Calculated properties

- TiRuCoNi (F-43m): PBE+rVV10L N(E) within ~0.2 eV of EF 0.844 states/eV per atom, ⟨vF⟩ 1.550 10⁵ m/s, electron spin polarization in an energy window around EF -63.28 %, maximum site-projected spin moment 1.808 μB
- Sr2PtO2S2 (I4/mmm): DFT (r2SCAN) N(E) within ~0.2 eV of EF 0.446 states/eV per atom
- GeZn3O4 (P4/mmm): DFT (r2SCAN) N(E) within ~0.2 eV of EF 0.056 states/eV per atom
- MoCo3GeSi3 (R3), at 2 GPa: DFT (PBEsol) N(E) within ~0.2 eV of EF 0.736 states/eV per atom